Calculated properties

the exchange reaction AlF₃(g) + SnCl₄(g) → AlClF₂(g) + SnCl₃F(g) was studied in collision-limit rate theory on CCSD(T)//ωB97X-D3(BJ) (remark: not checked against measurements; no saddle was found, and the real rate may be far lower), where its log10 rate constant (upper bound, cm3 molecule-1 s-1, 100 °C, high-P limit) equals -16.4, its log10 rate constant (upper bound, cm3 molecule-1 s-1, 200 °C, high-P limit) equals -14.6, its log10 rate constant (upper bound, cm3 molecule-1 s-1, 300 °C, high-P limit) equals -13.5 and its log10 rate constant (upper bound, cm3 molecule-1 s-1, 400 °C, high-P limit) equals -12.6.

Within RPBE, diffusion of W along the Σ9 (221)[11̄0] symmetric tilt grain boundary of fcc Ir (remark: the same calculation in r2SCAN missed its lab check) is found to have a migration barrier of the W_Ir–V_Ir complex in the [11̄0] direction of 1.99 eV, a migration barrier of the W_Ir–V_Ir complex in the [114̄] direction of 2.07 eV, an activation energy for migration of the W interstitial or interstitialcy along [11̄0] of 1.54 eV and an activation energy for migration of the W interstitial or interstitialcy along [114̄] of 2.00 eV.

PtO(cod) adsorbed on Pt(111) (cod: 1,5-cyclooctadiene) was studied in RPBE//rev-vdW-DF2 (remark: the same calculation in rev-vdW-DF2 missed its lab check), where its formation energy ΔE_f with respect to solid platinum and gaseous CH₄, H₂O and H₂ equals 10.26 eV.

A Ga atom (neighbours O at 1.83, 1.86, 1.86 and 1.87 Å; nearest metal Ga at 2.91 Å; 2.4 Å from the defect) at interstitial H (charge +1; as a hydroxyl; nearest metals Ga at 2.4 Å, Zn at 2.4 Å, Ga at 2.7 Å, Ga at 2.7 Å and Zn at 2.9 Å) in amorphous Ga-Zn oxide (Ga:Zn = 1:1) was studied in HSE06 ΔSCF on r2SCAN geometries (remark: not checked against measurements; a learned potential made the glass; includes a lasting rearrangement of the glass; without the cell's charged background, about 0.2 eV higher per unit of positive charge), where its XPS chemical shift ΔE_b of the Ga 2p level relative to its mean in the defect-free film equals 0.52 eV.

The reaction PbCl* + F* → Pb vacancy + PbFCl(g) at a top Pb atom (originally bonded to 7 F) on β-PbF₂ (111) surface (A = 1.35 nm² per surface cell) was studied in rev-vdW-DF2//r2SCAN+rVV10 (remark: not checked against measurements; may include a rearrangement of the surface; the vacancy's form may be peculiar to r2SCAN+rVV10), where its desorption energy of the volatile etch product equals 2.85 eV.

A nearest-neighbor Sn_{Hf}–Sn_{Hf} pair in monoclinic HfO₂ (P2₁/c, no. 14) (charge -1, spin 1/2, about C1 symmetry, nucleus: O with 3 Hf at 2.12 to 2.20 Å and 1 Sn at 2.36 Å, 2.36 Å from the atom with the most spin) was studied in hybrid DFT (HSE06) (remark: this charge is never the stable one; the sign means little, as η is near 1), where its ¹⁷O NQCC equals -0.67 MHz and its electric field gradient asymmetry parameter equals 1.

the prereaction complex for gas-phase formation of B(CH₃)₂(OCH₂CH₃) and CH₄ from B(CH₃)₃ and CH₃CH₂OH by protonolysis (singlet state) was studied in ωB97M-V//ωB97X-D3(BJ) (remark: not checked against measurements), where its enthalpy at 298 K with respect to the infinitely separated reactants equals -23.5 kJ/mol.

the aqueous equilibrium [Au(NO3)(H2O)] + NO3⁻ ⇌ [Au(NO3)2]⁻ + H2O (ligand, in any protonation state: nitrate) was studied in r2SCAN-D4/SMD//B3LYP-D4 with no outer waters (remark: the same calculation in ωB97M-V/SMD missed its lab check; the method's mean absolute error on like measurements is 10.1 log units), where its log₁₀ K_bind (25 °C) equals 2.8.

Within r2SCAN on r2SCAN+rVV10 geometries, the adsorbed product of the step SiH4 → SiH3* + H* on clean (111) surface of gold (areal coverage of 0.86 per square nanometer) (remark: the real surface's full reconstruction is left out; the product may have lower forms) is found to have a work function Φ of the adsorbate/substrate system of 5.14 eV.

In on Zn's site next to a vacancy of Zn in wurtzite ZnO (P63mc) (net spin 2 μB at charge +1 and 1 μB at charge 0) was studied in DD-r2SCAN (remark: from an extrapolated curve; such barriers missed their lab check, and real ones can be far lower), where its classical electron capture barrier at charge +1 from the configuration coordinate diagram equals 0.47 eV and its E_b,p (classical, CC diagram, q = 0 before capture) equals 0.01 eV.

An Agᵢ center in rhombohedral AlF₃ (chemical potentials referenced to the elemental phases) was studied in rev-vdW-DF2 with HSE06 band edges (remark: a lower state may be missing; not checked against measurements), where its defect formation energy at mid-gap equals 2.76 eV and its defect charge state q (E_F at midgap) equals 1 e.

The reaction Y-O + NH3 → Y-NH2 + H-O of one molecule with one Y-O bond in glassy Y₂Si₂O₇ (at one 2.26 Å bond picked for a low transition state and for a low product, with the attacked Y bonded to 8 O, and the leaving O to 1 Si and 2 Y at angles of 98° and 141° to the bond, before the molecule comes) was studied in r2SCAN+rVV10 (remark: a learned potential made the glass), where its Bader charge on the attacked Y atom equals 2.32 e and its Bader charge of the leaving oxygen equals -1.56 e.